DFT results

As1 C1 Hf2 (space group P63/mmc, No. 194) | TPSS | heat of formation -1.09 eV/atom
Ag2 Hg1 Se2 Si1 Te2 (space group Pm, No. 6), -1.2% uniaxial strain along [001] | HSE06 | theoretical band gap 0.58 eV
Ag1 Au1 O4 Sr2 (space group C2/m, No. 12) | HSE06 (remark: doubtful: two programs disagree under PBEsol) | directionally averaged hole effective mass (harmonic mean) 0.839 m_0
Li4 Sc4 Se1 Te7 (space group R3m, No. 160) | PBEsol (remark: doubtful: the gap is so narrow that the bands may be inverted) | directionally averaged hole effective mass (harmonic mean) 0.234 m_0